DFT results

According to PBE, the (010) surface of NbW in Cmmm (20.5 Å film) has a mean distance to the nearest neighbour of 2.769 Å, a distance between the film's outermost nuclei of 18.29 Å and a shortest distance between two atoms of 2.681 Å.
At the PBEsol level, the anti-CdI2-type Ag₂F(112̄0) surface (thickness t = 7.4 Å) shows a mean distance to the nearest neighbour of 2.412 Å, a distance between the film's outermost nuclei of 6.039 Å and a shortest distance between two atoms of 2.393 Å.
According to r2SCAN, the TiVGe₄(110) surface in F222, no. 22 (thickness t = 6.4 Å) has a mean distance to the nearest neighbour of 2.505 Å, a distance between the film's outermost nuclei of 6.102 Å and a shortest distance between two atoms of 2.480 Å.
At the PBE level, the hexagonal close-packed Rh(0001) surface (thickness t = 11.0 Å) shows a mean distance to the nearest neighbour of 2.673 Å, a distance between the film's outermost nuclei of 8.690 Å and a shortest distance between two atoms of 2.667 Å.
According to PBEsol, the CoCu₂(001) surface in I4/mmm, no. 139 (thickness t = 22.0 Å) has a mean distance to the nearest neighbour of 2.459 Å, a distance between the film's outermost nuclei of 20.14 Å and a shortest distance between two atoms of 2.459 Å.
According to LDA, the MnRhP₄(110) surface in P2/m, no. 10 (thickness t = 4.8 Å) (remark: doubtful) has a mean distance to the nearest neighbour of 2.210 Å, a distance between the film's outermost nuclei of 2.709 Å and a shortest distance between two atoms of 2.179 Å.
According to PBEsol, the AuInTe₂(112̄0) surface in P3m1, no. 156 (thickness t = 6.8 Å) has a mean distance to the nearest neighbour of 2.736 Å, a distance between the film's outermost nuclei of 5.189 Å and a shortest distance between two atoms of 2.665 Å.
According to PBE, the HfZrTiN₃(010) surface in Imm2, no. 44 (thickness t = 9.0 Å) has a mean distance to the nearest neighbour of 2.148 Å, a distance between the film's outermost nuclei of 6.862 Å and a shortest distance between two atoms of 2.055 Å.
According to PBE, the α-CuInSe₂(110) surface (thickness t = 6.2 Å) has a mean distance to the nearest neighbour of 2.440 Å, a distance between the film's outermost nuclei of 4.587 Å and a shortest distance between two atoms of 2.364 Å.
At the PBEsol level, the (110) surface of HfSnS4 in Imma (10.3 Å film) shows a mean distance to the nearest neighbour of 2.444 Å, a distance between the film's outermost nuclei of 8.577 Å and a shortest distance between two atoms of 2.392 Å.
At the PBE level, the HfTa₂C₃(101̄0) surface in P3̄m1, no. 164 (thickness t = 11.1 Å) shows a mean distance to the nearest neighbour of 2.123 Å, a distance between the film's outermost nuclei of 9.848 Å and a shortest distance between two atoms of 1.994 Å.
According to PBE, the bcc In(110) surface (thickness t = 13.4 Å) has a mean distance to the nearest neighbour of 3.286 Å, a distance between the film's outermost nuclei of 10.77 Å and a shortest distance between two atoms of 3.286 Å.